Simulation summary

cubic zinc sulfide ZnS (No. 216), Br_S at the (111) intrinsic stacking fault, charge +1
functional: r²SCAN
Bader charge of Br (on the site nearest the fault plane): -0.58 e
distance from Br to its nearest atom (on the site nearest the fault plane): 2.638 Å
Bader charge of Br (far from the fault): -0.57 e
distance from Br to its nearest atom (far from the fault): 2.634 Å

tetragonal titanium nitride Ti2N (No. 136), Br in an interstitial position (Br_i), another low site, Br takes a site of N and pushes that atom out, Br next to 6 Ti, host N displaced off the lattice sites, 0.04 Å from the nearest ideal N site
functional: r²SCAN
Bader charge of Br: -1.48 e
Bader volume of Br: 20.3 Å³